Simulation summary

Compound & Space group & Functional & αc (300 K, r²SCAN) [10⁻⁶/K] \\
\hline
Mo2GaB2 & Pmmn & r²SCAN, quasi-harmonic to first order & 10.7 \\
Ta4BeSi3As4 & P-42m & r²SCAN, quasi-harmonic to first order & 6.7 \\